Formula	Symmetry	System	Functional	Remark	WF [eV]
Co2Cu2Al	I4/mmm	(001) surface, 14.2 Å film	DFT (PBEsol)	-	4.61
MgNi6Ga8 (10-11)	R-3, rhombohedral	11.2 Å film	DFT (PBEsol)	-	4.56
Ca3Ir2Zn3	Cmcm	(001) surface, 22.2 Å film	hybrid DFT (HSE06)	-	3.72
Hf3Zn2In	-	(101) slab, about 12 Å thick ({301} on the underlying tetragonal axes), with Ag for the outermost Zn	DFT (PBEsol)	-	4.02
ScRh2Si2 (100)	I4/mmm, tetragonal	7.9 Å film	BLYP	-	4.12
C40 TaGe2 (0001)	-	11.2 Å film	DFT (PBEsol)	-	4.41
MnIr5	-	(010) slab, about 11 Å thick, with Co for the outermost Ir	BEEF-vdW	-	4.46
InNiGe (110)	F-43m, cubic	4.2 Å film	DFT (r2SCAN)	-	4.49
CaMgAgGa (110)	F-43m, cubic	12.2 Å film	hybrid DFT (HSE06)	-	3.41
Nb5Pd4Au (110)	P4/mmm, tetragonal	5.9 Å film	DFT (PBEsol)	-	4.35
Hf3Rh2CuGaAl2 (010)	Amm2, orthorhombic	12.4 Å film	DFT (r2SCAN)	-	4.14
Pt3Ni2Al (010)	Cmmm, orthorhombic	17.4 Å film	DFT (PBEsol)	-	5.24
TaWS3Se	Pm, monoclinic	two-dimensional structure, 1 layer	HSE06+D3(BJ)	doubtful	5.71
Ti2NiZn5 (100)	I4/mmm, tetragonal	3.8 Å film	DFT (r2SCAN)	-	3.99
NiBi	Cmcm	(100) surface, 7.4 Å film	DFT (r2SCAN)	-	4.22
Ni3Si	Pm-3m	(311) surface, 6.3 Å film	DFT (r2SCAN)	-	4.77